compound	space group	functional	remark	energy relative to the composition-weighted average of Ag3SbO4 and Li3SbO4 in their P-43n forms [meV per atom]
tetragonal Li5AgSb2O8	P-4, No. 81	r²SCAN	doubtful: the cell and its end members may not have kept one structure	13.80